Calculations on the (010) facet of Cu$_2$SiSe$_3$ in Cc with RPBE yield an energy of hydrogen adsorption with the revised Perdew–Burke–Ernzerhof (RPBE) functional of -0.25 eV.